Calculated properties

When NH2/NH3-terminated GaN(0001) (3:1, one ligand on every top Ga) after NH2-to-Br exchange at 2.9 sites/nm² (1.05 nm² surface cell) is calculated with HSE06//r²SCAN+rVV10 (remark: a rebuilt layer, which a real surface needn't reach; the polar slab has an unscreened field), the shift of the vacuum level from the unmodified surface (against the potential deep in the slab) is 1.23 eV. When Ru replacing W at the coincidence heterointerface of the tetragonal polymorph of WSi2, (110) face, and the Ta-terminated (0001) face of WC-prototype TaN (1 solute per 0.71 nm², 4:9 surface unit cell match, twist angle 0.2°, TaN strain 3.1% and 2.3%) is calculated with r2SCAN (remark: this method missed its lab check; an idealized interface, with no sites tried inside the TaN; the host has moments that may be an artifact; the conductor would break within itself first), the Rice-Wang change in the work of separation per solute atom (negative if embrittling) (solute on the WSi2 fracture surface) is -0.59 eV and the change in the work of separation per area (solute on the WSi2 fracture surface) is -0.13 J/m². We ran r²SCAN with HSE06 band edges on the point defect Mn_Ti in rhombohedral PZT 50/50 [R3m, No. 160] (remark: a charge may not be stable; less sure for a partly filled d or f shell; a lower state may be missing; the host's gap is unsure; this method missed its lab check) and found that its transition level above valence band (+3/0) is 0.03 eV and its transition level below conduction band (+3/0) is 3.85 eV. We ran rev-vdW-DF2 on the reaction SiH2Br2* → SiH2Br* + Br* on Mo(111) (remark: it probably has a faster way to split; the saddle is mainly another motion than the bond's breaking; further bonds break past the saddle) and found that its Br-Si distance in the transition state (breaking bond) is 2.28 Å, its magnitude of the transition state's imaginary frequency (rigid slab) is 118 cm-1, its net Bader charge on the adsorbate in the transition state is -0.17 e and its zero-point correction to the forward barrier is -0.03 eV. We ran r2SCAN on a free-standing 1.08 nm diameter [2-1-10] nanowire of NbSi2 [P6222] (30 atoms per repeat, as Nb10Si20) (remark: partly reconstructed from the ideal cut; magnetic here, unlike the bulk, perhaps spuriously; functionals differ widely on its moments; its moments gain little, and may vanish with more k-points) and found that its largest atomic magnetic moment is 0.21 μB, its lowest atomic magnetic moment (negative if opposed to the largest) is 0.00 μB and its net sum of the atomic magnetic moments (per 30-atom cell) is 0.46 μB. When oxygen interstitial defect in amorphous In-Ga-Zn oxide of metal composition In:Ga:Zn = 10:1:1 (site adopting a peroxide structure at charge 0, where one O sits 2.12 Å from In and 2.15 Å from Ga, and the other 2.17 and 2.18 Å from two In, electron chemical potential at the CBM, energies relative to ½O2) is calculated with HISS (remark: a learned potential made the glass; not checked against measurements, and a related check on crystals missed; one site in one model; includes a lasting rearrangement of the glass), the formation energy (charge -2) is -1.48 eV. We ran HSE06 on V_Al near the SiO2/Al0.25Ga0.75N interface on the polar faces of Al0.25Ga0.75N (IF 1, metal-face (0001) Al0.25Ga0.75N against SiO2, depth 5.8 Å in Al0.25Ga0.75N, NN: 4 N) (remark: one site in one model; the defect moves or rebonds away from this site; not converged with the cell's size; a broken-symmetry spin state; this method missed its lab check) and found that its effective correlation energy U (charge +1) is -0.54 eV. We ran PBEsol on the band of the Si-O stretch of O bonded to Hf and Si (mixed with the Hf-O stretch of O bonded to Hf and Si; one mode per cell) at the reacting site before the step O-HfI3* + H2S → O-HfI2(SH)* + HI (earlier: HfI4 binds at O-H and loses I as HI) on alpha-cristobalite SiO2 (101) surface carrying 4.9 × 10¹⁴ single silanols/cm² (cell area 1.6 nm²) (remark: not checked against measurements; rough, from few k-points) and found that its infrared intensity (per cell, summed over both in-plane directions) is 220 km/mol.